Simulation summary

Sb-doped, O-deficient tetragonal Hf0.5Zr0.5O2 (P42/nmc) with Sb on 6.25% of cation sites and compensating vacancies on 1.56% of O sites, fully relaxed, single Hf15Zr15Sb2O63 SQS; r²SCAN+rVV10 (remark: the tetragonal cell is distorted, and is tetragonal only on average); average dynamical charge of Sb, Born (transverse): 4.29 e; average dynamical charge of Hf, Born (transverse): 5.30 e; average dynamical charge of Zr, Born (transverse): 5.39 e; average dynamical charge of O, Born (transverse): -2.68 e